Sr10(AsO4)6(O2) [P-6] was studied in r2SCAN+rVV10, where its calculated band gap equals 2.66 eV. Within HSE, the cobalt osmium oxide CoOsO4 [#12] is found to have a net moment of 0.00 μB per atom. Within r2SCAN+U, brannerite-type MnV2O6 [#12] is found to have a bulk modulus of 80 GPa. the Mn-Pt compound MnPt4 [#10] was studied in r²SCAN, where its calculated band gap equals 0.00 eV.